Computed values

* interstitial H near the interface of SiO2 on Si(001) (model 2), 5.3 Å into the amorphous SiO2 from interface 1, bonded to 1 O at charge +1, bonded to 1 Si at charge -1: DFT-r2SCAN (remark: one site in one model; a metastable level in HSE06; its depth differs with its charge; the same calculation in HSE06 missed its lab check) thermodynamic transition level ε(0/-1) relative to the Si valence band maximum 0.08 eV